formula	space group	case	functional	result	experiment
Co3Pd	Pmmm	(110) surface, 4.1 Å film	MEAM (force field)	surface energy 1.96 J/m2	-
wurtzite AlAs	P6$_3$mc	sulfur incorporated on the arsenic sublattice, substituted fraction x = 1/18	HSEsol	calculated widest gap near the Fermi level 1.793 eV; calculated gap between filled and empty levels 0.000 eV; largest spin moment on one atom 0.047 μB	undoped AlAs (zincblende, F-43m): band gap = 2.15 eV (298 K)
ZrGeTe$_4$	Cmc2$_1$	2D slab, 2 layers thick	HSE	electron affinity 4.00 eV	-
In$_3$AlP$_2$AsSb	Pmm2	-	GGA-PBEsol	mean distance from Al to its 4 nearest neighbours 2.513 Å	-